{"compound": "Ge-terminated Si(001)-2×1, otherwise clean", "system": "reaction CH2CH(CH3)2* → H* + CH2C(CH3)2(g) (β-hydride elimination; the group's β H atom goes to a surface Ge atom that is two bonds from its site) at the two atoms of one dimer (Ge-CH2CH(CH3)2 and Ge-H), slab area 2.36 nm² per cell", "method": "transition-state theory on HSE06-D3(BJ)//r²SCAN+rVV10", "remark": "not checked against measurements; a state with two lone dangling bonds may have a lower, spin-polarized form; the products lie above the transition state", "decadic logarithm of the unimolecular rate constant in s⁻¹ for barrier crossing at 400 °C": 2.8, "decadic logarithm of the unimolecular rate constant in s⁻¹ for barrier crossing at 600 °C": 5.2, "decadic logarithm of the unimolecular rate constant in s⁻¹ for barrier crossing at 800 °C": 6.8, "decadic logarithm of the unimolecular rate constant in s⁻¹ for barrier crossing at 1000 °C": 7.9}
{"compound": "clean monoclinic HfO2(-111) surface", "system": "adsorbed product of the step Ti(OiPr)4 → Ti(OiPr)3* + OiPr*, areal coverage of 0.76 per square nanometer", "method": "r²SCAN on r²SCAN+rVV10 geometries", "remark": "the product may have lower forms", "ΔE_vac (adsorbate-covered minus adsorbate-free surface) [eV]": -1.05}
{"compound": "HfSiO4", "space_group": "I41/amd, tetragonal", "system": "Sb_Hf, charge -2, spin 1/2, about D2d symmetry, nucleus: Sb with 4 O at 2.25 Å, part of the defect and with the most spin", "method": "HSE06", "remark": "this charge is never the stable one; the isotropic part lacks core polarization", "A(¹²¹Sb) principal value (smallest in magnitude) [MHz]": 491, "¹²¹Sb principal hyperfine coupling constant of intermediate magnitude [MHz]": -1376, "¹²¹Sb principal hyperfine coupling constant of largest magnitude [MHz]": -1376}
{"compound": "a 5-atom Al cluster on monolayer 1T-SnS2", "system": "unreacted with the surface", "method": "rev-vdW-DF2", "remark": "the same calculation in r2SCAN+rVV10 missed its lab check; a larger cell may hold a lower, longer shape; rests on an intact structure that is metastable against reacting with the surface", "heaped or upright minus flat-lying energy difference [eV]": -0.24}
{"compound": "amorphous indium gallium magnesium oxide (In:Ga:Mg = 1:1:1 in atomic ratio) with interstitial hydrogen", "system": "averaged over samples", "method": "r²SCAN + transition-state theory", "remark": "a learned potential made the glass; the activation energy is too high, to judge by measurements on In-Ga-Zn oxides", "effective activation energy of defect diffusion, charge state +1, 100 to 400 °C [eV]": 1.34}
{"compound": "β-Si3N4", "system": "Ga_Si, neutral spin-1/2 center, direction-averaged", "method": "HSE06 (partly with r²SCAN force constants) + T-matrix and Boltzmann transport", "remark": "the same calculation in r2SCAN missed its lab check; leaves out scattering by the defect's spin or reorientation; may not be converged in the phonon mesh; this method makes the pure crystal's conductivity far too high; a defect's relative effect may be much too large", "critical defect density n_c for a 10% loss of lattice thermal conductivity (LTC) at room temperature [cm^-3]": 3.5e+18, "critical defect density n_c for a 50% loss of lattice thermal conductivity (LTC) at room temperature [cm^-3]": 5.2e+19}
{"compound": "α-cristobalite SiO2(101) with 4.9 single silanols per nm²", "system": "band of the bend of OH bonded to Si (mixed with the Si-O stretch of OH bonded to Si; motion of the slab's own bonds; the higher in wavenumber of 2 such; one mode per cell) at the reacting site after the step O-H* + MoOCl4 → O-MoOCl3* + HCl, 1.6 nm² cell", "method": "PBEsol", "remark": "not checked against measurements; the product may have lower forms", "IR band intensity per simulation cell (electric field along the surface normal) [km/mol]": 120}
{"compound": "the gas-phase protolysis Ta(CH3)3Cl2 + CH3OH → Ta(CH3O)(CH3)3Cl + HCl", "method": "transition-state theory with Eckart tunneling on ωB97M-V//ωB97X-D3(BJ)", "remark": "this method missed its lab check on rates", "log10(k_∞/cm³ molecule⁻¹ s⁻¹) at 100 °C": -17.0, "log10(k_∞/cm³ molecule⁻¹ s⁻¹) at 200 °C": -16.4, "log10(k_∞/cm³ molecule⁻¹ s⁻¹) at 300 °C": -15.9, "log10(k_∞/cm³ molecule⁻¹ s⁻¹) at 400 °C": -15.5}
{"compound": "amorphous In-Ga-O with In:Ga = 1:1", "system": "O atom (bonded to 2 In and 1 Ga; 3.78 Å from the defect) at an O vacancy (charge +2; the missing O was bonded to 3 In and 1 Ga; nearest metals In at 2.3 Å, Ga at 2.4 Å, In at 2.6 Å, In at 2.8 Å and In at 3.8 Å)", "method": "r2SCAN", "remark": "not checked against measurements; a learned potential made the glass; without the cell's charged background, about 0.2 eV higher per unit of positive charge; with the core hole its sign may differ", "O 1s BE shift (initial state only) vs. mean O BE of the defect-free film [eV]": 0.24, "ΔE_B(O 1s, initial state) with respect to the same site in the defect-free cell [eV]": 0.14}
{"compound": "initially clean Al(110) surface with Br at a coverage of 6.7 × 10¹⁴ cm⁻²", "system": "recoil ejection of AlBr from the surface, 3.651 eV outward recoil normal to the surface applied to all of AlBr including shared ligands, one trajectory, 7 Al-Al, 1 Al-Br, 1 Br-Al bonds to the surface, Al 2.24 Å below the highest atom, A = 0.90 nm², T = 0 K", "method": "r²SCAN molecular dynamics", "AlBr kinetic energy perpendicular to the surface at 195.98 fs [eV]": 0.80, "AlBr kinetic energy perpendicular to the surface at 246.62 fs [eV]": 0.46, "AlBr kinetic energy perpendicular to the surface at 305.06 fs [eV]": 0.33}
{"compound": "zinc-blende GaAs", "space_group": "F-43m", "system": "Zn on Ga's site next to interstitial H, charge 0, atom: As with 1 Zn at 2.38 Å and 3 Ga at 2.44 Å, 2.4 Å from the defect", "method": "r²SCAN ΔSCF", "remark": "such values missed their lab check; one k-point can split like atoms by about 0.3 eV", "E_B(As 3d) − E_B(As 3d, perfect crystal) [eV]": -0.20, "initial-state component of the arsenic 3d XPS chemical shift, referenced to the defect-free host [eV]": -0.23, "screening contribution to the As 3d binding-energy shift with respect to the pristine crystal [eV]": 0.03}
{"compound": "amorphous In-Zn-O with In:Zn = 1:2", "system": "In atom (bonded to 5 O; 3.25 Å from the defect) at an O vacancy holding two H (charge +2; as one H on metal and a hydroxyl; the missing O was bonded to 1 In and 3 Zn; nearest metals Zn at 1.7 Å, In at 1.9 Å, Zn at 2.2 Å, Zn at 2.7 Å and In at 3.3 Å)", "method": "LAK on r²SCAN geometries", "remark": "such values missed their lab check, which had only other elements; a learned potential made the glass", "¹¹⁵In quadrupolar coupling constant C_Q [MHz]": 282}
{"compound": "ZrO2 in non-crystalline form", "system": "reaction Zr-O + HBr → Zr-Br + H-O of one molecule with one Zr-O bond, one representative bond, d(Zr–O) = 2.05 Å, forming ∠Zr–O–Zr = 98° and 140°, attacked Zr bound to 7 O, leaving O to 3 Zr", "method": "r²SCAN on r²SCAN+rVV10 geometries", "remark": "the same calculation in r2SCAN+rVV10 missed its lab check on reaction energies; a learned potential made the glass; other bonds change too; the search is unsure in glasses with a metal; the molecule falls apart with no barrier; the attacked bond doesn't fully break; includes a lasting rearrangement of the glass", "product-state energy with the free molecule plus empty glass as the zero of energy (negative = more stable) [eV]": 2.49}
{"compound": "amorphous In-Ga-O with In:Ga = 1:5", "system": "O atom (bonded to 3 Ga; 2.81 Å from the defect) at an O vacancy holding two H (charge +2; as one H on metal and a hydroxyl; the missing O was bonded to 3 Ga; nearest metals Ga at 1.9 Å, Ga at 1.9 Å, Ga at 3.1 Å, Ga at 3.8 Å and Ga at 3.9 Å)", "method": "r2SCAN", "remark": "not checked against measurements; a learned potential made the glass; without the cell's charged background, about 0.2 eV higher per unit of positive charge; with the core hole its sign may differ", "O 1s BE shift (initial state only) vs. mean O BE of the defect-free film [eV]": 0.60, "ΔE_B(O 1s, initial state) with respect to the same site in the defect-free cell [eV]": 0.13}
{"compound": "the reaction CH3CH2CH3* → CH3CHCH3* + H* on Al-terminated NiAl(100)", "method": "harmonic transition-state theory on r²SCAN+rVV10//rev-vdW-DF2", "remark": "the same calculation in rev-vdW-DF2 missed its lab check on barriers", "log10(k_f/s⁻¹) at 200 °C": 3.7, "log10(k_f/s⁻¹) at 300 °C": 5.1, "log10(k_f/s⁻¹) at 400 °C": 6.1, "log10(k_rev/s⁻¹) at 300 °C, per site at unit coverages": -0.1, "log10 of the reaction probability per gas-surface collision at 300 °C": -7.5}
{"compound": "amorphous In-Zn-O with In:Zn = 1:3", "system": "O atom (bonded to 4 Zn; 3.26 Å from the defect) (the higher in coupling of 2 such) at an O vacancy with one H 3.5 Å away (charge -1; as H on metal; the missing O was bonded to 1 In and 3 Zn; the metals nearest to the vacant site are Zn at 1.5 Å, Zn at 2.0 Å, Zn at 2.1 Å, In at 2.1 Å and In at 3.5 Å)", "method": "HSE06 on r²SCAN geometries", "remark": "such values missed their lab check; a learned potential made the glass; it may ionize in a larger cell; metals trap two of the electrons, and in HSE06 such forms are almost never as stable as charge +1", "electric quadrupole coupling constant C_Q of the O-17 nucleus [MHz]": 1.77}
{"compound": "polar o-Hf0.5Zr0.5O2 with 3.12% of the cations replaced by Ba and 1.56% of the O sites left vacant as compensation", "system": "(001)-oriented film at -1% epitaxial strain, biaxial, one Zr16Hf15BaO63 special quasirandom structure, uniform switching through the Pbcm phase, oxygen ions passing through the cation planes", "method": "r2SCAN", "remark": "the same calculation in r2SCAN+rVV10 missed its lab check; real films switch at far lower fields", "forward-switching intrinsic E_c, from the steepest gradient of the energy–polarization path [MV/cm]": 17.6, "E_c,int from the path's maximum slope, backward direction [MV/cm]": 19.2}
{"compound": "amorphous In-Ga-Zn-O (In:Ga:Zn = 3:1:1)", "system": "Zn atom (bonded to 4 O; 3.94 Å from the defect) at an O vacancy with one H 4.0 Å away (charge -1; as H on metal; the missing O was bonded to 2 In and 2 Zn; the metals nearest to the vacant site are Ga at 1.6 Å, In at 1.6 Å, Zn at 2.1 Å, Ga at 3.2 Å and Zn at 3.4 Å)", "method": "r2SCAN", "remark": "such values missed their lab check; a learned potential made the glass; it may ionize in a larger cell; metals trap two of the electrons, and in HSE06 such forms are almost never as stable as charge +1; the sign means little, as η is near 1", "⁶⁷Zn quadrupolar coupling constant C_Q [MHz]": -12.4, "asymmetry η_Q of the quadrupole coupling tensor": 0.99}
{"compound": "bare RuAl(110) surface", "system": "ordered monolayer of the amine C8H19N (R-NH2 → RNH2*, R = octyl), packing density 3.19 molecules/nm², 2 per supercell", "method": "r²SCAN+rVV10 on rev-vdW-DF2 geometries", "remark": "not checked against measurements; r2SCAN+rVV10's magnetism here may be an artefact", "grafting energy per molecule from the vapour onto the ungrafted surface (favourable when negative) [eV]": -1.81, "work function of the surface without the monolayer [eV]": 4.82}
{"compound": "antiferrodistortive SrTiO3", "system": "Cr_Ti, charge +1, spin 1/2, about C1 symmetry, nucleus: O with 1 Cr at 1.75 Å, 1 Ti at 2.28 Å and 3 Sr at 2.63 to 2.82 Å, 1.75 Å from the atom with the most spin", "method": "r²SCAN on HSE06 geometries", "remark": "some of the distortion may be the host's own", "¹⁷O nuclear quadrupole coupling e²Qq/h [MHz]": -2.44, "∫(ρ↑ − ρ↓) dV over the atom's Voronoi cell [electrons]": -0.079}
{"compound": "surface reaction Mo(CO)6* → Mo(CO)5* + CO* over Si-terminated tetragonal MoSi2(112) pre-covered by 4.8 adsorbed CH3 per square nanometre", "system": "cell cross-section 1.65 nm^2", "method": "harmonic transition-state theory on optB88-vdW//rev-vdW-DF2", "remark": "the same calculation in rev-vdW-DF2 missed its lab check on clean surfaces' barriers; the surface itself rearranges; the layer rearranges into a higher form than its reference, and a lower one may exist; may be too fast, as any rise to the separated fragments isn't counted", "log10(k_f/s⁻¹) at 200 °C": -16.2, "log10(k_f/s⁻¹) at 300 °C": -11.6, "log10(k_f/s⁻¹) at 400 °C": -8.3, "log10(reaction probability per collision from the gas) at 300 °C, site blocking by the layer ignored": -24.3}
{"compound": "layer of SiO2 on top of Si3N4", "system": "N atom (bonded to 1 N at 1.45 Å and 2 Si at 1.69 to 1.73 Å; 2.6 Å from the defect's centre; 5.2 Å into the amorphous Si3N4 from the interface) at interstitial O (charge 0; 2.9 Å into the amorphous Si3N4 from the interface) in a stack", "method": "PBEsol ΔSCF on HSE06 geometries", "remark": "atoms' shifts narrowly missed their lab check; one small model of the interface; atoms move off their sites", "ΔBE (N 1s, same atom, with defect minus without) [eV]": 1.29, "ΔE_B^initial(N 1s) vs. the same atom without the defect [eV]": 1.20, "final-state contribution to the N 1s core-level shift relative to the same atom without the defect [eV]": 0.09}
{"compound": "a single Co adatom at an A step (with a square microfacet) of Au(111)", "method": "PBEsol", "step attachment energy at the ascending step edge, relative to the terrace (negative if bound to the step) [eV]": -0.973}
{"compound": "Cu", "space_group": "Fm-3m", "system": "solute Pt on the (111) surface, unreconstructed, with the B step (close-packed, with a triangular microfacet), on the vicinal (332) surface with terraces 11.7 Å wide, one Pt per 7.6 Å of step", "method": "r²SCAN+rVV10 on rescaled PBEsol geometries", "remark": "this method missed its lab check; the binding is too near zero to tell its sign", "step binding energy (most stable step site vs. most stable terrace site, positive if the step is favored) [eV]": 0.03, "shift in step-edge energy per unit length for terrace-to-step transfer of platinum [meV/Å]": -4, "log10 enrichment factor of the preferred step site over the preferred terrace site from dilute-limit Boltzmann statistics at 25 °C": 0.6, "log10 enrichment factor of the preferred step site over the preferred terrace site from dilute-limit Boltzmann statistics at 200 °C": 0.4, "log10 enrichment factor of the preferred step site over the preferred terrace site from dilute-limit Boltzmann statistics at 400 °C": 0.2}
{"compound": "NH2/H-terminated Si(100)-(2×1) (one of each per dimer, all NH2 on the same side of the dimer row)", "system": "band of the bend of SiH bonded to three Si (4 modes per cell) at the reacting site after the step N-H* + MoO2Cl2 → N-MoO2Cl* + HCl, supercell cross-section 1.2 nm²", "method": "rev-vdW-DF2", "remark": "not checked against measurements; the product may have lower forms", "IR band intensity per simulation cell (electric field along the surface normal) [km/mol]": 3.4}
{"compound": "NiSi", "space_group": "Pnma, orthorhombic", "system": "Sc dissolved, chemical potentials bounded by the elemental phases or spontaneous vacancy formation, competing compounds not considered", "method": "r2SCAN", "remark": "this method missed its lab check; this route is in doubt", "equilibrium E_a for Ni-vacancy-assisted diffusion from the ground-state site, Ni-rich [eV]": 6.48, "Si-rich equilibrium activation enthalpy of diffusion via V_Ni, with its most stable site as the zero of energy [eV]": 3.64}
{"compound": "amorphous In-Ga-Zn-O (In:Ga:Zn = 2:1:1)", "system": "O atom (bonded to 3 In; 3.84 Å from the defect) at interstitial H (charge -1; as a hydroxyl; nearest metals In at 2.4 Å, Ga at 2.5 Å, In at 2.8 Å, In at 2.8 Å and In at 3.2 Å)", "method": "r2SCAN", "remark": "such values missed their lab check; a learned potential made the glass; it may ionize in a larger cell; metals trap two of the electrons, and in HSE06 such forms are almost never as stable as charge +1; includes a lasting rearrangement of the glass", "electric quadrupole coupling constant C_Q of the O-17 nucleus [MHz]": 3.73, "asymmetry η_Q of the quadrupole coupling tensor": 0.79}
{"compound": "α-Al2O3", "system": "(C_O–Ga_Al) defect complex, charge +1, spin 1/2, about C1 symmetry, nucleus: O with 1 C at 1.52 Å and 3 Al at 1.86 to 2.08 Å, 1.52 Å from the atom with the most spin", "method": "r²SCAN on HSE06 geometries", "remark": "this charge is never the stable one", "¹⁷O nuclear quadrupole coupling e²Qq/h [MHz]": -8.81, "∫(ρ↑ − ρ↓) dV over the atom's Voronoi cell [electrons]": 0.041}
{"compound": "Mo-site Ru at the commensurate tetragonal MoSi2(110)/TiN(111) heterointerface, Ti-terminated on the TiN side", "system": "Γ = 1/0.71 atoms/nm², 4:9 interface supercell, twisted by 0.1°, TiN lattice strained 0.9% and 0.6%", "method": "RPBE", "remark": "the same calculation in r2SCAN missed its lab check; an idealized interface, with no sites tried inside the TiN; the conductor would break within itself first", "change in ideal work of separation per segregant atom, Rice-Wang thermodynamic model, segregant on the TiN fracture surface (negative if embrittling) [eV]": 1.87}
{"compound": "ordered Hf0.5Zr0.5O2", "space_group": "Pc, monoclinic", "system": "(Ga_Hf–Ti_Hf) defect complex, ordered alloy, ground-state structure in each charge state", "method": "r2SCAN", "remark": "the pair may not be bound; the supercell may bias an open shell's anisotropy; not checked against measurements", "lowest diagonal component of the elastic dipole tensor in its principal axes, for charge state -2 and a Fermi level at the valence band edge (positive if it swells the crystal) [eV]": -3.0, "middle eigenvalue of the elastic dipole tensor, charge state -2, E_F at the valence band maximum (positive for lattice expansion) [eV]": 0.5, "largest eigenvalue of the defect force-dipole tensor at charge -2, with the Fermi level at the valence band edge (positive when the defect expands the lattice) [eV]": 4.4}
{"compound": "pre-reactive complex for gas-phase ligand exchange between Sn(CH3)4 and AlCl3 to form Sn(CH3)3Cl and Al(CH3)Cl2", "system": "total electron spin 0", "method": "ωB97M-V//ωB97X-D3(BJ)", "remark": "not checked against measurements", "enthalpy at 298 K with respect to the infinitely separated reactants [kJ mol⁻¹]": -44.9}
{"compound": "β-Ga2O3", "space_group": "C2/m", "system": "Al on Ga's site next to Ti on Ga's site, charge 0, spin 1/2, on the Ga site with 6 O at a mean 2.00 Å and the Ga site with 6 O at a mean 2.00 Å, about C1 symmetry, nucleus: Ti with 6 O at 1.96 to 2.15 Å, part of the defect and with the most spin", "method": "DD-PBE0 on HSE06 geometries", "remark": "not checked against measurements", "⁴⁷Ti quadrupolar coupling constant [MHz]": 36.0}